[GGA-PBEsol] CsHg in P-1, crystal structure from r²SCAN, cell edges a, b, c in order of increasing length: average Fermi velocity = 3.42 ×10⁵ m/s
[r²SCAN] ZnO in P63mc, Mg on Zn's site at the inversion domain boundary of the type IDB* on (10-10), charge 0 (remark: not checked against measurements): E_seg at the site nearest the fault plane, negative for binding = -0.005 eV, minimum segregation energy among sites near the fault, negative if attractive = -0.017 eV
[r2SCAN+rVV10] 1T-HfS2 in P-3m1, Cr_Hf defect: chromium Bader net charge at a total defect charge of -1 = 1.41 e
[harmonic transition-state theory on RPBE//rev-vdW-DF2] CH2NH(ads) → CH2(ads) + NH(ads) on IrSi(011) with Si termination, axes b < a < c: log10 of the forward rate coefficient in s⁻¹ at 200 °C = -3.2, log10 of the forward rate coefficient in s⁻¹ at 300 °C = -0.2, log10 of the forward rate coefficient in s⁻¹ at 400 °C = 1.9, 300 °C reverse rate constant per site at unit coverages, log10(k/s⁻¹) = 4.1, log10 of the reaction probability per gas-surface collision at 300 °C = -10.5
[PBE0-D3(BJ)//ωB97X-D3(BJ)] gaseous Ru(CO)3(PF3), name: tricarbonyl(trifluorophosphine)ruthenium (remark: not checked against measurements): vertical ionization energy = 8.41 eV, adiabatic IP = 7.48 eV, EA_v = 1.65 eV, electron affinity (adiabatic) = 2.16 eV, first VDE of the corresponding monoanion = 2.75 eV
[transition-state theory on HSE06-D3(BJ)//r2SCAN+rVV10] hydrogen-passivated silicon (110) surface, reaction BCl3(g) + H* → BCl2* + HCl(g) (exchange with a surface group; the two bonds swap partners) at a surface Si atom, 1.25 nm² surface cell (remark: not checked against measurements): log10 of the rate constant in s⁻¹ from the adsorbed state at 800 °C = 3.6, log10 of the rate constant in s⁻¹ from the adsorbed state at 1000 °C = 5.0
[r2SCAN+rVV10] SiHMe3 adsorbed on α-cristobalite SiO2(101) with 2.4 OSiMe3 and 2.4 OH per nm², non-dissociative adsorption, θ = 0.61 nm⁻² (remark: distant slab atoms move, so it may depend on the cell's size; one of several forms of this termination): net Bader charge of the adsorbate = 0.00 e, adsorption-induced vacuum level shift = 0.07 eV
[GGA-PBEsol] Co in P6_3/mmc, (0001) cleavage with Sb replacing Co atoms at the fracture plane, Γ_Sb = 4.78 nm⁻² (1 per 4 primitive 2D cells), cell charge q = 0, cut between atomic planes spaced by 1.98 Å, post-cleavage state with Sb on the geometry-optimized surface: E_vac − EF (of the face with Sb) = 4.45 eV
[r²SCAN] a Si dangling bond (backed by two C and one N) near the interface of nitrided SiO2 on 4H-SiC(11-20), 0.6 Å into the 4H-SiC from interface 2, total charge +1, reaction: Si-H + H on an anion → bare Si + H2 (remark: one path at one site in one model; the reactants have a lower arrangement; the same calculation in HSE06 missed its lab check): energy of the initial state relative to the neutral dangling bond alone, H2 in the gas and a hole at the valence edge of 4H-SiC = -1.32 eV
[r2SCAN+rVV10] NiAl(110) with a terrace F coverage of 1.1 nm⁻², etch step *Al + *F → AlF(g) (the Al is an adatom, and takes F from the terrace), 0.92 nm² surface cell: transition-state Bader charge of the reacting F atom = -0.92 e
[r²SCAN] amorphous InGaZnO4 (cooled at 270 K/ps), Zn atom (bonded to 4 O; 3.66 Å from the defect) at interstitial H (charge -1; as H on metal; nearest metals Ga at 1.8 Å, Zn at 1.8 Å, Zn at 2.0 Å, Ga at 2.7 Å and In at 3.5 Å) (remark: such values missed their lab check; a learned potential made the glass; usually not the lowest form at this charge): C_Q(⁶⁷Zn) = 18.6 MHz, electric field gradient asymmetry parameter = 0.84
[harmonic transition-state theory on optB88-vdW//rev-vdW-DF2] the reaction RhCl(PF3)2* → Rh(PF3)2* + Cl* on Rh(111) precovered with 12.7 H per nm², 1.57 nm² cell (remark: the same calculation in rev-vdW-DF2 missed its lab check on clean surfaces' barriers; may be too fast, as any rise to the separated fragments isn't counted): log10 of the forward rate coefficient in s⁻¹ at 200 °C = 9.4, log10 of the forward rate coefficient in s⁻¹ at 300 °C = 10.0, log10 of the forward rate coefficient in s⁻¹ at 400 °C = 10.4, log10(sr) at 300 °C, with sr the reactive sticking coefficient without blocking by the layer = 0.0
[harmonic transition-state theory on r2SCAN+rVV10//rev-vdW-DF2] the reaction BI3* → BI2* + I* on Mo(111) (remark: the same calculation in rev-vdW-DF2 missed its lab check on barriers; no saddle was found on the path; a reactant or product has no intact minimum; further bonds break past the saddle): log10 of the forward rate coefficient in s⁻¹ at 200 °C = 12.9, log10 of the forward rate coefficient in s⁻¹ at 300 °C = 13.0, log10 of the forward rate coefficient in s⁻¹ at 400 °C = 13.0, log10 of the reaction probability per gas-surface collision at 300 °C = 0.0
[HSE06-D3//r2SCAN+rVV10] PH3/fluorinated rutile-SnO2(110) (F_t 4.7 nm⁻², F_br 4.7 nm⁻²), non-dissociative adsorption, θ = 0.78 nm⁻² (remark: not checked against measurements; depends on the slab's thickness; at best metastable, as a reacted form is lower in r2SCAN+rVV10): adsorbate binding energy Eb (more negative = stronger binding) = -0.39 eV
[rev-vdW-DF2] Ru(PF3)2(ads) → Ru(PF3)(ads) + PF3(ads) on RuAl(100) with Al termination (remark: this method missed its lab check): activation energy from the adsorbed reactant = 1.96 eV
[HSE06 on r2SCAN geometries] a-InGaZnO (In:Ga:Zn = 1:3:2), O atom (bonded to 1 In, 2 Ga and 1 Zn; to 2 Ga and 1 Zn without the defect; 2.44 Å from the defect) at an O vacancy (charge +2; the missing O was bonded to 1 In, 1 Ga and 1 Zn; nearest metals In at 2.2 Å, Ga at 2.5 Å, Zn at 2.7 Å, Zn at 3.0 Å and Ga at 3.8 Å) (remark: such values missed their lab check; a learned potential made the glass; includes a lasting rearrangement of the glass): oxygen-17 quadrupolar coupling C_Q = -4.79 MHz
[r2SCAN+SOC] Ge2Ni3Sr in P6_3/mmc (remark: not checked against measurements): ρ₀λ product along a (constant mean free path approximation) = 9.16 ×10⁻¹⁶ Ω m², ρλ along the c axis at constant λ = 134 ×10⁻¹⁶ Ω m², direction-averaged ρ₀λ product (constant mean free path approximation) = 13.3 ×10⁻¹⁶ Ω m²
[DD-PBE0] N_O defect in a-In-Zn-O (In/Zn = 1/1), O site, originally CN = 4 with r(O–In) = 2.08, 2.09, 2.26, 2.33 Å (remark: a learned potential made the glass; not checked against measurements, and a related check on crystals missed; one site in one model; includes a lasting rearrangement of the glass): reaction energy for filling the oxygen vacancy with ½N2 (charge state +2 → -1, Fermi level at the CBM, negative if favorable) = 1.23 eV
[HSE06-D3(BJ)//r2SCAN+rVV10] Si0.5Ge0.5(100) (2×1) reconstruction with one F on each atom of the dimers, etch step (*Ge)(*Si)SiF2 → the surface without it + SiF2(g) (SiF2 leaving; once the site has reacted with 1 F2), starting site geometry: one Si bound to F (1.59 Å), F (1.59 Å), Si (2.34 Å) and Ge (2.38 Å), cell area: 1.22 nm² (remark: r2SCAN+rVV10 missed its lab check on desorption; one random arrangement of the alloy): ΔE to the separated products = 3.26 eV
[harmonic transition-state theory on r2SCAN+rVV10//rev-vdW-DF2] reaction Ru(C2H5)Cp(CO)2* + O* → Ru(cyclo[CCHCHCHCH])(C2H5)(CO)2* + OH* on Ru(10-11) (remark: the same calculation in rev-vdW-DF2 missed its lab check on barriers; a ligand is bound by another atom than usual; a pose with a barely broken bond is lower): 300 °C reverse rate constant per site at unit coverages, log10(k/s⁻¹) = -2.8
[r2SCAN molecular dynamics] (0001) plane of graphite, one impact of a neutral 14 eV Ar atom, incidence angle 60° from the surface normal, impact parameters 1.74 and 1.03 Å to two top-layer C atoms, slab at 0 K, depth measured from the topmost host atom, positive inward (remark: one trajectory, not a mean): potential energy change ΔV at 168.2 fs along the trajectory = 1.73 eV
[rev-vdW-DF2 with spin-orbit coupling] MoS2/WS2/WS2 trilayer with AbA CaC AbA stacking (bottom to top), sites labeled bottom to top, uppercase for anions and lowercase for cations, strained to the same lattice parameter (remark: not checked against measurements): E_VBM(Γ) − E_vac (top side) = -5.477 eV, layer-projected weight of the valence band maximum (VBM) on layer 1 from the bottom = 16 %, layer-projected weight of the valence band maximum (VBM) on layer 2 from the bottom = 58 %, layer-projected weight of the valence band maximum (VBM) on layer 3 from the bottom = 26 %, conduction-band minimum (CBM) located 0.53 of the way from Γ to K, measured from the upper-surface vacuum level = -4.427 eV, contribution of layer 1 from the bottom to the conduction band minimum = 40 %
[ωB97M-V//ωB97X-D3(BJ)] gaseous RhOF, name: fluorooxorhodium: Rh 4d character of the excess-electron orbital in the relaxed anion = 41 %, Rh 5s character of the excess-electron orbital in the relaxed anion = 39 %, O 2p character of the excess-electron orbital in the relaxed anion = 15 %, excess-electron orbital RMS radius (optimised anion) = 1.5 Å
[rev-vdW-DF2] CHCHC(a) → CHC(a) + CH(a), CoSi(100), Co/Si termination: carbon–carbon distance in the transition structure (bond being broken) = 1.90 Å, magnitude of the imaginary frequency at the transition state in the rigid-slab approximation = 434 1/cm, Q_ads^TS (Bader, net) = -1.83 e, ZPE difference between transition state and initial state = -0.08 eV